[GW (G₀W₀@PBE)] ZnHgSSe [Pmm2, #25], +3% equibiaxial strain in (001): calculated smallest direct gap = 0.658 eV
[DFT (r2SCAN)] Ba2SrHf3O9 [Cmmm], at 5 GPa: calculated smallest direct gap = 4.479 eV
[GW (G₀W₀@PBE)] PbCl2 [P-3m1, #164]: calculated smallest direct gap = 4.596 eV; vs measured: PbCl2 (orthorhombic, Pnma): band gap = 4.86 eV (5 K, from n=1 and n=2 excitons, assumed hydrogenic, exciton series)
[HSE06@PBE] KLaZr2O6 [Amm2, #38]: calculated smallest direct gap = 5.462 eV
[PBE0@PBE] Ga2AlPAs2 [I-4m2], +1.5% uniaxial strain along [100]: calculated smallest direct gap = 2.628 eV
[HSE06@PBE] CsNaPb2I6 [P4/mmm, #123]: calculated smallest direct gap = 1.742 eV
[GW (G₀W₀@PBE)] wurtzite MgTe, +1.5% equibiaxial strain in (10-10): calculated smallest direct gap = 3.555 eV; vs measured: unstrained MgTe (β, wurtzite, P63mc): band gap = 3.49 eV (direct)
[DFT (LDA)] AlBN2 [P-6m2]: calculated smallest direct gap = 2.325 eV
[DFT (LDA)] 2H-CuAlO2 [P63/mmc]: calculated smallest direct gap = 2.496 eV
[PBE0@PBE] Al3PAsSb [P3m1], +0.75% shear strain between [0001] and [11-20]: calculated smallest direct gap = 2.061 eV
[HSE06@PBE] GeSi3 [Pmn21], +1.5% biaxial strain in the (010) plane: calculated smallest direct gap = 1.073 eV
[DFT-PBEsol] ScInGa2O6 [R3], +3% shear strain between [1-100] and [11-20]: calculated smallest direct gap = 2.924 eV